Calculated properties

When Ag2ClI [R-3m] is calculated with r2SCAN, the effective mass of electrons is 0.23 m_e. When ZnSnO2 [#11] is calculated with r2SCAN+rVV10, the effective mass of electrons is 0.37 m_e. We ran GFN1-xTB (tight binding) on GeSi2N4 [#11] (-1% biaxial strain in the (001) plane) and found that its effective mass of electrons is 0.93 m_e. We ran r2SCAN+rVV10 on CdH2O2 [#164] (+4.5% uniaxial strain along [11-20]) and found that its effective mass of electrons is 0.33 m_e.